First-principles data

Crystal & Space group & Case & Method & Remark & Result \\
\hline
Zn4SSeTe2 & Cm & - & LDA & - & formation energy -0.56 eV/atom \\
tetragonal CaPd$_3$B & P4mm, #99 & +4.5% shear, axes [001] and [110] & HSE06 & without LO-TO splitting & highest zone-center phonon frequency 480 cm-1 \\